r2SCAN meta-GGA gives an O atom (bonded to 3 Ga; 2.57 Å from the defect) at interstitial H (charge -1; as H on metal; nearest metals Ga at 1.5 Å, Ga at 2.7 Å, Ga at 2.9 Å, Ga at 3.1 Å and Ga at 3.4 Å) in amorphous Ga2O3 (remark: such values missed their lab check; a learned potential made the glass; usually not the lowest form at this charge) a C_Q(¹⁷O) of 5.92 MHz and a η (EFG) of 0.62.